Task: estimate the vdW-DF-cx result for the (010) facet of sinoite (Si2N2O) (slab thickness = 5.5 Å).
Answer: ionization potential 6.43 eV

Q: What does HSE06@PBE give for ZrPCl (P3m1)?
A: The computed smallest direct gap is 2.785 eV.